Computed values

According to r²SCAN+rVV10, a (100) slab of As2CdGeK (P-1) has a surface energy of 0.37 J/m².
According to DFT-r2SCAN, Ga4In2O9 (P-1) has a bulk modulus of 160 GPa.
At the r²SCAN+DMFT on the frontier bands at 600 K level, orthorhombic Cr2Mo3O12 shows an instantaneous local moment along one axis by DMFT on the frontier bands of 2.99 μB.
At the DFT-r2SCAN level, a (111) slab of antifluorite Li2Te shows a surface energy of 0.26 J/m².